Simulation summary

[DD-r2SCANH] Ge₃H₁₂GaN [R3m, no. 160]: calculated band gap = 7.18 eV